{"compound": "ZrSi2-type HfSi2", "method": "the RPA on the rivals' mixture (on r2SCAN's orbitals)", "RPA energy relative to competing phases [meV/atom]": 15}